Simulation summary

Task: estimate the r2SCAN+rVV10 result for trigonal Tl₂SnSb₂Te₆ (space group P3̄).
Answer: formation energy per atom -0.17 eV/atom

Task: estimate the r2SCAN+rVV10 result for trigonal Sr₂NHF₂ (space group P3m1).
Answer: formation energy per atom -2.54 eV/atom

Q: What does r2SCANh give for chalcopyrite GaAlAs₂ (space group I4̄2d)?
A: The formation energy per atom is -0.56 eV/atom.

Q: What does r²SCAN give for rhombohedral Ba₂NiTeO₆ (space group R3̄m)?
A: The formation energy per atom is -2.12 eV/atom.

Task: estimate the r²SCAN result for cubic Fe₂PtGa (space group F4̄3m).
Answer: formation energy per atom -0.31 eV/atom

Q: What does HSE06 give for trigonal LuIrTeO₆ (space group P312)?
A: The formation energy per atom is -1.70 eV/atom.

Task: estimate the r²SCAN result for orthorhombic Ce₆CoSi₃ (space group Immm).
Answer: formation energy per atom -0.45 eV/atom

Task: estimate the PBE result for CsGdSe2 (space group R-3m).
Answer: formation energy per atom -1.74 eV/atom

Q: What does r²SCAN give for Cs2O3(ClO4) (space group Imm2)?
A: The formation energy per atom is -0.71 eV/atom.

Task: estimate the PBE result for L12 Pt3Pb (space group Pm-3m).
Answer: formation energy per atom -0.07 eV/atom

Q: What does r²SCAN give for L12 ScPd3 (space group Pm-3m)?
A: The formation energy per atom is -0.87 eV/atom.

Q: What does r²SCAN give for monoclinic LuCrOSe₂ (space group C2/m)?
A: The formation energy per atom is -2.02 eV/atom.

Task: estimate the r²SCAN result for hexagonal KNbCl₃ (space group P6₃/mmc).
Answer: formation energy per atom -1.66 eV/atom

Q: What does r²SCAN give for hexagonal YNiSi (space group P6̄m2)?
A: The formation energy per atom is -0.81 eV/atom.

Task: estimate the r2SCAN+rVV10 result for K3O(NO2) (space group Pmm2).
Answer: formation energy per atom -1.08 eV/atom

Task: estimate the r2SCAN+rVV10 result for KPbBrF2 (space group I4mm).
Answer: formation energy per atom -2.37 eV/atom